clean wurtzite ZnO(101̄0) slab, ordered monolayer of the carboxylic acid C12H22O2 (R-COOH → RCOO* + H*, R = undec-10-enyl, H* on a surface anion), molecules packed at 4.47 per nm², 3 to a cell by optB88-vdW on rev-vdW-DF2 geometries (remark: this kind of calculation missed its lab check; such changes were mostly too negative) → ΔΦ (vacuum level shift, no band bending) -0.33 eV
bare Au(111) surface, ordered monolayer of the thiol C6H5F9S (R-SH → RS* + ½ H2, R = 1H,1H,2H,2H-perfluorohexyl), molecules packed at 3.43 per nm², 1 to a cell by r2SCAN+rVV10 on rev-vdW-DF2 geometries (remark: this kind of calculation missed its lab check; without the metal adatoms that real thiolates bind; such changes were mostly too negative; without the herringbone reconstruction) → Φ_coated − Φ_uncoated 0.30 eV
adsorbate-free α-Al₂O₃(0001), ordered monolayer of the thiol C7H8S (R-SH → RS* + H*, R = benzyl, H* on a surface anion), molecules packed at 5.11 per nm², 2 to a cell by BEEF-vdW on rev-vdW-DF2 geometries (remark: this kind of calculation missed its lab check; such changes were mostly too negative) → ΔΦ (vacuum level shift, no band bending) 1.04 eV
bare Ta(110) surface, ordered monolayer of C6H6O (R-OH → RO* + ½ H2, R = phenyl), molecules packed at 3.72 per nm², 2 to a cell by optB88-vdW on rev-vdW-DF2 geometries (remark: this kind of calculation missed its lab check; such changes were mostly too negative; noisy by about 0.05 eV; a ring has leant over, and binds through its carbons) → Φ_coated − Φ_uncoated -1.83 eV
bare Ag(111), ordered monolayer of the carboxylic acid C12H22O2 (R-COOH → RCOO* + ½ H2, R = undec-10-enyl), 4.63 molecules per nm², 1 per cell by rev-vdW-DF2 (remark: this kind of calculation missed its lab check; such changes were mostly too negative) → Φ_coated − Φ_uncoated -0.15 eV
clean GaN(101̄0) surface, ordered monolayer of the phosphonic acid C11H25O3P (R-PO(OH)2 → RPO3H* + H*, R = undecyl, H* on a surface anion), molecules packed at 4.06 per nm², 2 to a cell by optB88-vdW on rev-vdW-DF2 geometries (remark: this kind of calculation missed its lab check; such changes were mostly too negative; protons moved, so the layer isn't quite the equation's product) → ΔΦ (vacuum level shift, no band bending) 0.51 eV
clean AlN(101̄0) surface, ordered monolayer of the carboxylic acid C12H22O2 (R-COOH → RCOO* + H*, R = undec-10-enyl, H* on a surface anion), molecules packed at 3.24 per nm², 1 to a cell by r2SCAN+rVV10 on rev-vdW-DF2 geometries (remark: this kind of calculation missed its lab check; such changes were mostly too negative) → ΔΦ (vacuum level shift, no band bending) -1.27 eV
bare β-Ga2O3(010), ordered monolayer of the amine C12H27N (R-NH2 → RNH2*, R = dodecyl), 4.37 molecules per nm², 3 per cell by rev-vdW-DF2 (remark: this kind of calculation missed its lab check; such changes were mostly too negative; includes a rearrangement of the surface) → ΔΦ (vacuum level shift, no band bending) -2.53 eV